Y₄HfRh₅ (space group P4/mmm) by r2SCAN+D3(BJ) => density of states within about 0.2 eV of the Fermi level 0.457 states/eV per atom
Ni₆In₂C (space group Fm3̄m) by HSE06 hybrid DFT => density of states within about 0.2 eV of the Fermi level 0.457 states/eV per atom
Nb2V3Mo2 (space group R-3m), (10-11) surface, 11.2 Å film by DFT (PBEsol) => density of states within about 0.2 eV of the Fermi level 1.093 states/eV per atom
Ni3CuAl2 (space group Cmmm), (100) surface, 6.9 Å film by HSE12s => density of states within about 0.2 eV of the Fermi level 0.464 states/eV per atom
MgSc₂Ni (space group P4/mmm), (110) face, 9.0 Å thick film by HSE12s => density of states within about 0.2 eV of the Fermi level 0.772 states/eV per atom
Fe₄PdNi₅ (space group Pmmm), (110) face, 6.1 Å thick film by HSE06 hybrid DFT => density of states within about 0.2 eV of the Fermi level 0.309 states/eV per atom, spin polarisation near the Fermi level -22.94 %, largest spin moment on one atom 3.349 μB
Mg₃RhCu₂ (space group P3̄m1), (101̄0) face, 3.8 Å thick film by HSE06 hybrid DFT => density of states within about 0.2 eV of the Fermi level 0.344 states/eV per atom
TiSi (space group Cmmm), (010) face, 8.3 Å thick film by r2SCAN+rVV10 => density of states within about 0.2 eV of the Fermi level 0.748 states/eV per atom
Ag₃Te₂ (space group P4̄2₁m), (001) face, 5.1 Å thick film by BLYP => density of states within about 0.2 eV of the Fermi level 1.055 states/eV per atom
In3Te (space group Pnma), (110) surface, 8.8 Å film by OFR2 (remark: doubtful) => density of states within about 0.2 eV of the Fermi level 0.232 states/eV per atom
Ag₈In₃ (space group C2/m), (110) face, 11.2 Å thick film by r2SCAN meta-GGA => density of states within about 0.2 eV of the Fermi level 0.291 states/eV per atom
HfTa₄Nb₅ (space group P4/mmm) by vdW-DF3-opt1 => density of states within about 0.2 eV of the Fermi level 1.512 states/eV per atom